Simulation summary

calcium gallium phosphide CaGaP (No. 62), (011)-oriented surface; r²SCAN; E_surf: 0.82 J m⁻²